* Y₂O₃(111) (bixbyite, clean surface), F atom (in F5Mo; bonded to Mo, and to Y of the surface) of reacted MoF6 (split into F5Mo (on O and Y) and F (on Y)), coverage 0.52 per nm²: r²SCAN+rVV10 (remark: other products may be lower) r(F-Mo) 1.94 Å, adsorbate–substrate bond distance d(F–Y) 2.38 Å, height relative to the topmost heavy atom of the surface before adsorption 1.6 Å